Simulation summary

MoCl5 adsorbed on a full inhibitor layer of butanoic acid (bound by nPrCOOH + OH* → C4H7O2* + H2O; 3.4 per nm²), less one molecule per cell, on amorphous SiO2 with 4.1 OH per nm² (1.45 nm² cell) was studied in HSE06-D3(BJ)//r²SCAN+rVV10 (remark: not checked against measurements; one patch of a glass that a learned potential made; the slab has a lower form), where its molecular adsorption energy (negative if bound) equals -1.20 eV.